First-principles data

Within DFT (LDA), Ti2AlO [P63/mmc] is found to have a density of states within about 0.4 eV of the Fermi level of 0.605 states/eV per atom.